When the reaction O-H* + AlHMe2 → O-AlMe2* + H2 (first ligand exchange) on low-cristobalite SiO2(101) carrying 4.9 single (Q³) SiOH groups per 100 Å² (simulation cell of area 1.63 nm²) is calculated with HSE06-D3(BJ)//r²SCAN+rVV10 with a ωB97M-V cluster correction (remark: not checked against measurements), the energy of adsorption of the unreacted species (exothermic taken as negative) is -1.34 eV, the ΔE from infinitely separated reactants to infinitely separated products is -2.15 eV, the reaction energy from isolated reactants to adsorbed products (before desorption) is -2.20 eV and the gaseous product desorption energy is 0.05 eV.
When the etch step (*Si)(*SiH)SiF2 + HCl(g) → (*SiH)SiClF2 + *SiH (HCl breaking the Si-Si back bond; once the site has reacted with 1 HF) on (110)-oriented silicon in which every top surface atom carries one H atom (in-plane cell area of 1.25 nm²) is calculated with rev-vdW-DF2//r²SCAN+rVV10 (remark: not checked against measurements), the adsorption energy of the pre-reaction complex (negative if exothermic) is -0.23 eV and the energy change on forming the product from the separated reactants is -1.40 eV.
We ran rev-vdW-DF2//r²SCAN+rVV10 on the ligand transfer F* + Al(C2H5)3 → C2H5* + AlF(C2H5)2, which hands C2H5 to a top Ga atom (originally bonded to 3 F and 2 O) on fluorinated β-Ga2O3(010), with 11.6 F per nm² (1.37 nm² cell) (remark: not checked against measurements; a ligand has nearly transferred in the adsorbed state; the surface is metastable, as it has a lower form) and found that its adsorption energy of the unreacted molecule (negative = exothermic) is -2.43 eV.
We ran HSE06-D3(BJ)//r²SCAN+rVV10 with a ωB97M-V cluster correction on the etch step (*Ge)2(*GeH)SiH + HF(g) → (*Ge)(*GeH)SiHF + *GeH (HF breaking the Si-Ge back bond) on Si0.5Ge0.5(100)-(2×1):H (one H per dimer atom) (site: Si, initial bonds: H 1.49 Å, Ge 2.38 Å, Ge 2.39 Å, Ge 2.45 Å, bond broken: 2.39 Å, cell area: 1.22 nm²) (remark: not checked against measurements; one random arrangement of the alloy) and found that its adsorption energy of the pre-reaction complex (negative if exothermic) is -0.19 eV and its energy change on forming the product from the separated reactants is -0.48 eV.
We ran HSE06-D3(BJ)//r²SCAN+rVV10 on the ligand transfer Cl* + Sn(acac)2 → acac* + SnCl(acac), which hands acac to a top Hf atom (originally bonded to 4 O and 3 Cl) on chlorinated (-111)-oriented slab of monoclinic HfO2 with 9.2 × 10¹⁴ chlorine atoms per cm² (cell area 1.31 nm²) (remark: not checked against measurements; includes the strain of a crowded layer) and found that its adsorption energy of the unreacted molecule (negative = exothermic) is -0.95 eV.
We ran rev-vdW-DF2//r²SCAN+rVV10 on the reaction Al(CH3)3(g) → Al(CH3)2* + CH3* (dissociative adsorption; Al(CH3)2 goes to the P atom and CH3 to the In atom) at two bonded surface atoms (bare In and bare P) on clean (110) surface of InP (simulation cell of area 1.47 nm²) (remark: not checked against measurements) and found that its energy of adsorption of the unreacted species (exothermic taken as negative) is -1.23 eV and its E(product) − E(separated reactants) is -1.14 eV.
We ran HSE06-D3(BJ)//r²SCAN+rVV10 on the reaction O-H* + SiMe3(NMe2) → O-SiMe3* + HNMe2 (first ligand exchange) on Ge(100)-(2×1) with one OH and one H per dimer, all OH on the same side of the dimer row (surface supercell of 1.28 nm²) (remark: not checked against measurements) and found that its precursor-state adsorption energy before reaction (negative = bound) is -0.86 eV, its reaction energy after desorption of the gaseous product, relative to the separated reactants is -0.98 eV, its reaction energy from separated reactants to adsorbed products, before desorption is -1.34 eV and its product desorption energy is 0.35 eV.
We ran r²SCAN+rVV10 on the reaction O-H* + Hf(OtBu)4 → O-Hf(OtBu)3* + tBuOH (first ligand exchange) on hydroxylated α-Al2O3 substrate, (0001) face, bridging OH site density 15.3 nm⁻² (surface supercell of 1.37 nm²) (remark: not checked against measurements) and found that its precursor-state adsorption energy before reaction (negative = bound) is -1.79 eV, its reaction energy after desorption of the gaseous product, relative to the separated reactants is -1.48 eV, its reaction energy ΔE, separated reactants → separated products, at the most favorable site found is -1.93 eV, its reaction energy from separated reactants to adsorbed products, before desorption is -2.00 eV and its product desorption energy is 0.53 eV.
When the reaction SiH4(g) + H* → SiH3* + H2(g) (exchange with a surface group; the molecule's H atom bonds to the surface group's H atom, and the rest of the molecule stays on the surface) at a surface N atom on H-covered AlN(000-1) (H on three top atoms in four, 1.00 nm² cell) is calculated with rev-vdW-DF2//r²SCAN+rVV10 (remark: not checked against measurements), the precursor-state adsorption energy before reaction (negative = bound) is -0.33 eV, the reaction energy after desorption of the gaseous product, relative to the separated reactants is -0.28 eV, the reaction energy from separated reactants to adsorbed products, before desorption is -0.38 eV and the product desorption energy is 0.10 eV.
When the reaction C2H2(g) → C2H2* (addition to dangling bonds; one C atom bonds to each site) at an atom of a step's edge and a top atom bonded to it (bare Si and bare C) on otherwise H-terminated 4H-SiC(000-1) with bilayer steps (surface supercell of 2.62 nm²) is calculated with ωB97M-V//r²SCAN+rVV10 (remark: not checked against measurements), the precursor-state adsorption energy before reaction (negative = bound) is -0.44 eV and the E(product) − E(separated reactants) is -2.81 eV.
When the etch step HF(g) → F (on 1 Ti) + H (on 1 O) (HF splitting its H-F bond, starting over Ti and O) on hydroxylated anatase TiO2(001) surface with 4.7 terminal OH per square nanometre (cell area 1.28 nm²) is calculated with RPBE//r²SCAN+rVV10 (remark: not checked against measurements), the adsorption energy of the unreacted molecule (negative = exothermic) is -0.03 eV and the energy of the product relative to the separated reactants is 0.00 eV.
When the ligand transfer F* + Si(CH3)4 → CH3* + SiF(CH3)3, which hands CH3 to a top In atom (originally bonded to 3 O and 3 F) on F-covered bixbyite In2O3(111) with 3.4 F atoms per nm² (cell area 1.78 nm²) is calculated with rev-vdW-DF2//r²SCAN+rVV10 (remark: not checked against measurements), the adsorption energy of the unreacted molecule (negative = exothermic) is -0.29 eV, the ΔEr from isolated reactants to desorbed products is 0.30 eV, the reaction energy from the separated reactants to the adsorbed products, before desorption is -0.21 eV and the E_des of the gaseous product is 0.51 eV.